A sheet of In2Sb2Se3Te3 [P1] (1 layer) was studied in HSE06+D3(BJ), where its calculated band gap equals 0.00 eV.

The (010) surface of GeSi3C3Sn [Amm2] (6.9 Å film) was studied in HSE06 (remark: doubtful), where its density of states within about 0.2 eV of the Fermi level equals 0.341 states/eV per atom.

Zn$_2$Zr$_3$O [P4$_1$32] was studied in r²SCAN, where its energy of formation equals -1.13 eV/atom.

GaLa$_4$Sb(100) surface [C2/c] (8.2 Å thick film) was studied in r²SCAN, where its density of states within about 0.2 eV of the Fermi level equals 1.286 states/eV per atom.

Within rVV10, a freestanding sheet of ScGe$_2$Sb$_3$Te$_8$ [Cm] (1 layer thick) (remark: doubtful: the gap is so narrow that the bands may be crossed or inverted) is found to have a calculated smallest direct gap of 0.252 eV.

Within HSE06, monoclinic Cu$_2$SiS$_3$(010) surface (5.5 Å thick film) is found to have an electron affinity of 5.53 eV.

Zr$_6$GeSb$_2$(10$\bar{1}$0) surface [P$\bar{6}$2m] (6.5 Å thick film) was studied in BEEF-vdW, where its density of states within about 0.2 eV of the Fermi level equals 1.138 states/eV per atom.

The $\mathrm{Au_{Rh}}$ defect in Al$_3$RhMg$_2$ [R$\bar{3}$m] (on 1 of 4 sublattice sites) was studied in HSE06 (remark: doubtful), where its substitution energy equals 1.78 eV.

Within PET-OMat-S (machine-learned potential), Al$_3$V$_2$ [P4$_1$32] is found to have a lowest optical phonon at the zone centre (negative if imaginary) of 135.2 cm⁻¹.

Within r²SCAN, GaMnGe [P4/nmm] is found to have a volume of 15.8 Å³/atom.

SnSi$_3$Ge$_2$C$_2$ [Pm] was studied in r²SCAN (remark: doubtful), where its density of states within about 0.4 eV of the Fermi level equals 0.270 states/eV per atom.

A neutral Mo vacancy in MoNi3 [Pm-3n] (32-atom cell) was studied in r²SCAN, where its mean outward shift of the defect site's first shell of neighbours equals 0.019 Å and its largest shift of a host atom equals 0.028 Å.

Within optB88-vdW, the $\mathrm{V_{Zr}}^{0}$ defect in Bi$_2$NiZr$_3$Hf$_3$ [P31m] (27-atom host supercell) is found to have a density of states within about 0.4 eV of the Fermi level of 0.895 states/eV per atom.

Within HSE06, the $\mathrm{P_{S}}$ defect in a sheet of CoTeS (on 1 of 12 sublattice sites) (remark: doubtful) is found to have a substitution energy of 0.73 eV.

NbTaSi$_2$P$_2$ [P4mm] was studied in GGA-PBEsol, where its volume equals 14.8 Å³/atom.

Within r²SCAN, the $\mathrm{V_{Zn}}^{0}$ defect (5-fold site) in AlZn$_3$Pd$_4$Sr$_2$ [P$\bar{4}$m2] (pure-element reservoirs, 30-atom supercell) is found to have a defect formation energy of 1.28 eV.